Formula, Symmetry, System, Functional, Remark, Density of states within about 0.4 eV of the Fermi energy [states/eV per atom]
monoclinic Nb2Te3, C2/m, -, DFT (LDA), -, 0.589
tetragonal Ge3Ir4ScSr2, P-4m2, -, r²SCAN+D3(BJ)-ATM, -, 0.432
tetragonal GeTaTi2, P4/mmm, "substitutional In impurity at the Ge site, 1 in every 8 substituted", DFT-PBEsol, -, 0.850
NaBaTa2O6, Cmmm, -, DFT-r2SCAN, -, 0.172
HfZrIr4Zn2, P4/mmm, "Ti substituting for Zr, 1 in 4", DFT-PBEsol, doubtful, 0.197
tetragonal Co2GeLi, P4/mmm, -, HSEsol, -, 0.277
orthorhombic GaHf2Zn3, Fmmm, "substitutional Mg impurity at the Zn site (site 2 of 2), 1 in every 18 substituted", DFT-PBEsol, -, 0.455
ZrIr2In, P4/mmm, "Y substituting for Zr, 1 in 8", DFT-PBEsol, -, 0.372
monoclinic AsGeLa4S2, P2/m, "neutral As on the S site (site 1 of 2), calculated in a cell of 32 atoms", DFT-PBEsol, -, 0.307
tetragonal B2Ti2V, P4/mbm, -, OFR2, -, 0.891
Ta3NbV2C3, Cm, "neutral V interstitial, 27-atom cell", HISS, -, 0.286
cubic Al12W, Im-3, "substitutional Na impurity at the Al site, 1 in every 24 substituted", rev-vdW-DF2, -, 0.389